Computed values

TM gives orthorhombic Hf$_{2}$ZrRu$_{3}$Fe$_{3}$Si$_{3}$ (Imm2, no. 44) an E$_{f}$ of -0.7 eV/atom.

r2SCAN+SOC predicts that LaGa2Al4 (Cmmm) has an E$_{f}$ of -0.3 eV/atom.

HSE06 predicts that BaRuP (P4/nmm) has an E$_{f}$ of -1.0 eV/atom.

MS0 gives monoclinic Th$_{3}$Te$_{3}$H$_{3}$IBr$_{2}$ (Cm, no. 8) (remark: doubtful: it includes the strain energy of another functional's geometry) an E$_{f}$ of -1.2 eV/atom.

revTPSS predicts that HfFeCoGa (F-43m) has an E$_{f}$ of -0.5 eV/atom.

r²SCAN gives trigonal InGeAlTe$_{3}$ (P3m1, no. 156) an E$_{f}$ of -0.2 eV/atom.

r2SCAN-L gives orthorhombic ordered PbSe$_{0.75}$Te$_{0.25}$ (Cmmm, no. 65) an E$_{f}$ of -0.6 eV/atom.

PBEsol gives rhombohedral CsK$_{2}$InCl$_{6}$ (R3, no. 146) an E$_{f}$ of -1.7 eV/atom.

BLYP gives orthorhombic HfSiC$_{2}$ (Pmc2$_{1}$, no. 26) an E$_{f}$ of -0.3 eV/atom.

PBEsol predicts that rhombohedral Mg$_{2}$AsH (R$\bar{3}$m, no. 166) has an E$_{f}$ of -0.2 eV/atom.

rev-vdW-DF2 gives rhombohedral GeSiC$_{3}$ (R$\bar{3}$m, no. 166) an E$_{f}$ of 0.5 eV/atom.

r2SCAN+rVV10 predicts that Ag2TeI6 (P-31m) has an E$_{f}$ of -0.5 eV/atom.

PET-OMAD-S (machine-learned potential) gives cubic Nb$_{2}$VMo (F$\bar{4}$3m, no. 216) an E$_{f}$ of 0.0 eV/atom.

r²SCAN gives orthorhombic MgAuAl (Cmcm, no. 63) an E$_{f}$ of -0.4 eV/atom.

mBEEF predicts that tetragonal Co$_{2}$PdAl$_{3}$ (P4/mmm, no. 123) has an E$_{f}$ of -0.8 eV/atom.

r2SCAN+D3(BJ)-ATM gives Ba2Al3InSe4Te4 (Pm) an E$_{f}$ of -1.2 eV/atom.

PBEsol predicts that tetragonal Ag$_{2}$LiSbTe$_{4}$ (I$\bar{4}$2m, no. 121) has an E$_{f}$ of -0.1 eV/atom.

HSE06 predicts that monoclinic CsK$_{2}$Tl$_{2}$H$_{5}$ (C2/m, no. 12) has an E$_{f}$ of 0.1 eV/atom.

SevenNet-0+D3(BJ) (machine-learned potential) predicts that K2SrSnS4 (I-42m) has an E$_{f}$ of -1.4 eV/atom.

LAK predicts that hexagonal Ni$_{2}$Ge (P$\bar{6}$2m, no. 189) (remark: doubtful: it includes the strain energy of another functional's geometry) has an E$_{f}$ of -0.2 eV/atom. When Ni2Ge (Pnma) is measured, the formation enthalpy is -111 kJ/mol.

SevenNet-0 (machine-learned potential) predicts that tetragonal Zn$_{4}$OTe$_{2}$S (P$\bar{4}$2m, no. 111) has an E$_{f}$ of -0.6 eV/atom.

PBEsol predicts that rhombohedral BaPdInGa (R3m, no. 160) has an E$_{f}$ of -0.5 eV/atom.

r²SCAN gives orthorhombic RhPtNi$_{2}$Cu$_{4}$ (Fmm2, no. 42) an E$_{f}$ of 0.0 eV/atom.

r²SCAN predicts that orthorhombic ordered Mg$_{0.5}$Hg$_{0.25}$Zn$_{0.25}$Te (Pmm2, no. 25) has an E$_{f}$ of -0.7 eV/atom.

HSE06 gives tetragonal Ni$_{2}$AuZn$_{3}$ (P4/mmm, no. 123) an E$_{f}$ of -0.2 eV/atom.

rVV10 predicts that tetragonal Sc$_{2}$HfN$_{3}$ (I4/mmm, no. 139) (remark: doubtful: it includes the strain energy of another functional's geometry) has an E$_{f}$ of -2.0 eV/atom.

r2SCAN+SOC gives hexagonal Y$_{4}$SnN$_{2}$S (P$\bar{6}$m2, no. 187) an E$_{f}$ of -1.7 eV/atom.

r2SCAN+SOC gives monoclinic BaIn$_{2}$Te$_{3}$Se (C2, no. 5) an E$_{f}$ of -1.0 eV/atom.

PBEsol+D4 gives Cs6OTe2 (P-3m1) an E$_{f}$ of -1.1 eV/atom.

SCAN predicts that Li2Ga2Se3Te (C2) (remark: doubtful: it includes the strain energy of another functional's geometry) has an E$_{f}$ of -0.9 eV/atom.

PET-MAD-S 1.6 (machine-learned potential) gives orthorhombic Fr$_{3}$CsBr$_{4}$F$_{4}$ (Amm2, no. 38) an E$_{f}$ of -2.1 eV/atom.

r²SCAN gives cubic RbRaF$_{6}$ (Pm$\bar{3}$, no. 200) an E$_{f}$ of -2.1 eV/atom.